Formula  Space group  Functional  Cu 3d orbital occupancy per atom  Cu 3d-band center vs. VBM (occupied states) [eV]  Np 6d orbital occupancy per atom  Np 5f orbital occupancy per atom  Np 5f-band center vs. VBM (occupied states) [eV]  Br 4p orbital occupancy per atom
Cu$_{2}$NpBr$_{6}$  P2$_{1}$/c, No. 14  r2SCAN+U+rVV10  9.8  -1.72  2.2  3.9  -0.78  5.3